DFT results

When rock-salt CsF (space group Fm-3m) is calculated with G₀W₀@r2SCAN (with r2SCAN's spin-orbit coupling added), the calculated lowest direct G₀W₀ quasiparticle gap including SOC is 9.42 eV and the calculated ΔE_g (direct minus fundamental, SOC-corrected G0W0) is 0.38 eV.
We ran r2SCAN on Tl2Co3Se4 (space group Ibam, No. 72) and found that its maximum local magnetic moment is 2.18 μ_B, its volume magnetization μ_0M is 0.00 T and its energy gain of the FM state over the most stable alternative spin configuration is -164 meV per magnetic atom.
We ran PBE on Ho4Tl3 (space group I-43d, No. 220) and found that its average volume per atom is 28.8 A^3/atom.
When La2CuCrO6 (space group R-3, No. 148) is calculated with r2SCAN+rVV10, the formation energy per atom is -2.77 eV/atom.
We ran r2SCAN on Rb2TaSbO6 (space group Fm-3m, No. 225) and found that its average volume per atom is 13.0 A^3/atom.
We ran HSE06 on Lu2ZnTiO6 (space group R3) and found that its calculated bandgap is 5.07 eV.
When RbBeSb (space group P6_3/mmc, No. 194) is calculated with HSE06, the average volume per atom is 29.7 A^3/atom.
We ran r2SCAN on KCo2ScS4 (space group P-3m1, No. 164) and found that its ρ_calc is 3.32 g/cm³, its decomposition energy (negative if stable) is 60 meV/atom and its cohesive energy (E_coh) is 4.48 eV/atom.
When HfWSi (space group Pnma, No. 62) is calculated with r2SCAN, the average volume per atom is 16.4 A^3/atom.
We ran r2SCAN+U on LiVSb2O7 (space group P-1, No. 2) and found that its calculated bandgap is 1.65 eV.
We ran HSE06 on Ba3Tm2S6 (space group Cmcm, No. 63) (remark: 4f levels left out) and found that its calculated smallest direct band-gap energy E_g,dir is 2.57 eV.
We ran HSE06 on MgMnS2 (space group C2/c, No. 15) and found that its calculated smallest direct band-gap energy E_g,dir is 3.06 eV.